Calculated properties

1. Hf2NbO6 (P-3m1): r²SCAN formation energy per atom -3.31 eV atom⁻¹
2. TiSiO4 (#14): PBE0+D3(BJ) calculated lowest direct band-gap energy E_dir 3.941 eV